DFT results

Task: estimate the vdW-DF-cx result for V₅Mn₄Cu in P4/mmm.
Answer: DOS near EF (about ±0.2 eV) 0.565 states/eV per atom

Task: estimate the SCAN result for Mg₄CuGa in I422.
Answer: DOS near EF (about ±0.2 eV) 0.343 states/eV per atom

Q: What does DFT (PBEsol) give for V₄Zn₄Co in I4/mmm?
A: The DOS near EF (about ±0.2 eV) is 0.684 states/eV per atom.

Task: estimate the DFT-LDA result for AgAl₃ in P6₃/mmc.
Answer: DOS near EF (about ±0.2 eV) 0.426 states/eV per atom